Crystal & Symmetry & System & Theory & Remark & Result \\
\hline
Ge$_2$Nb$_3$Sn & P3m1 & - & HSE06 & - & calculated bandgap energy 0.0 eV \\
CSc$_2$ & Fd$\bar{3}$m & constrained to the Hf$_2$C lattice & HSE06 & doubtful & calculated bandgap energy 0.3 eV \\
MoRu$_2$ & P$\bar{6}$m2 & - & HSE06 & - & mean density of states in a window of roughly ±0.2 eV centred on E$_F$ 0.715 states/eV per atom \\
BrCaI$_2$K & P1 & - & r2SCAN & doubtful & hole effective mass (harmonic mean over directions) 1.569 m_e \\
Ba$_3$OTe$_2$ & P$\bar{3}$m1 & - & WC & - & hole effective mass (harmonic mean over directions) 0.435 m_e \\
GeO$_2$ & Pnma & - & SevenNet-0 (machine-learned potential) & - & frequency of the lowest Γ-point optical mode (negative values denote imaginary frequencies) 53.70 1/cm \\
ScHf5 & P-62m & - & LAK & - & E$_{form}$ 0.0 eV/atom \\
Ca8SnGeP2 & I4/mmm & at 1 GPa & r2SCAN & - & a 7.039 Å; unit cell dimension c 14.03 Å; density 2.743 g/cc; mean distance to the closest neighbouring atom 3.021 Å; d$_{min}$(Ca–first shell) 3.009 Å; longest Ca bond length in the first coordination shell 3.630 Å \\
IrRh$_3$ & Pm$\bar{3}$m & uniaxial strain ε = -1.5% along [001] & r2SCAN & - & density 15.12 g/cc; mean distance to the closest neighbouring atom 2.680 Å; d$_{min}$(Ir–first shell) 2.680 Å; longest Ir bond length in the first coordination shell 2.707 Å; ⟨ε$_⊥$⟩ 0.471 % \\
Ga$_5$In$_2$P$_6$Sb & R3m & constrained to the In$_2$Ga$_5$As$_6$Sb lattice & PET-OMAD-S (machine-learned potential) & - & frequency of the lowest Γ-point optical mode (negative values denote imaginary frequencies) 31.35 1/cm \\
CdHgSeTe & R3m & - & GAM & - & frequency of the lowest Γ-point optical mode (negative values denote imaginary frequencies) 18.90 1/cm \\
Ge$_2$HfV$_2$Zr & P4mm & - & r2SCAN & - & cell volume per atom 17 Å³ per atom \\
Al$_2$AsB$_2$P$_3$ & P3m1 & shear strain of +3% between the [0001] and [11$\bar{2}$0] directions & PET-OMat-S (machine-learned potential) & - & E$_{strained}$ − E$_{unstrained}$ 2.275 meV atom⁻¹; shear stress τ 1.471 GPa \\
Cl$_6$CsLiTe & P312 & 2 GPa & HSE06 & - & calculated bandgap energy 3.8 eV \\
LaRuGe3 & I4mm & - & LDA & - & mean density of states in a window of roughly ±0.2 eV centred on E$_F$ 0.376 states/eV per atom \\
ordered ZrS$_{1.5}$Te$_{0.5}$ & P3m1 & - & BEEF-vdW & - & cell volume per atom 27 Å³ per atom \\